compound; system; theory; remark; stable charge with the Fermi level at the VBM of bixbyite In2O3 [e]; stable charge with the Fermi level at the CBM of bixbyite In2O3 [e]
an O vacancy with added N near the interface of amorphous Al2O3 on bixbyite In2O3(001); 1.2 Å into the amorphous Al2O3 from interface 1; TASK; "one site in one model; shallow levels aren't counted"; 3; -1